At the PBEsol on HSE06 geometries level, Mn on Hf's site in monoclinic HfO2 [P21/c] (charge 0, spin 3/2, about C1 symmetry, nucleus: Hf with 7 O at 2.05 to 2.27 Å, 3.29 Å from the atom with the most spin) (remark: hardly checked against measurements for such a metal; the isotropic part lacks core polarization) shows an isotropic ¹⁷⁷Hf hyperfine coupling a of 5.53 MHz and an axial ¹⁷⁷Hf hyperfine coupling b (A∥ = a + 2b) of 0.39 MHz. At the r2SCAN on HSE06 geometries level, Cu at the Hf position in monoclinic ZrHfO<sub>4</sub> [Pc, no. 7] (polar orthorhombic phase, Hf and Zr in alternate (001) planes, charge +1, spin 2, about C1 symmetry, nucleus: Hf with 7 O at 2.09 to 2.21 Å, 3.82 Å from the atom with the most spin) (remark: hardly checked against measurements for such a metal; this charge is never the stable one; a lower, rearranged state exists; the isotropic part lacks core polarization) shows an isotropic ¹⁷⁷Hf hyperfine coupling a of -4.90 MHz and an axial ¹⁷⁷Hf hyperfine coupling b (A∥ = a + 2b) of 0.10 MHz.